First-principles data

- bare Mo(110), bis(ethylbenzene)molybdenum adsorbed on a full inhibitor layer of butanal (bound by butanal → C4H7O* + ½ H2; 5.9 per nm²), less one molecule per cell,, 1.54 nm² cell, gas at 10 Pa: transition-state theory on optB88-vdW//r²SCAN+rVV10 (remark: not checked against measurements; with estimated vibrations) log10 θ_mol,eq (fractional, non-reactive) at 250 °C -7.0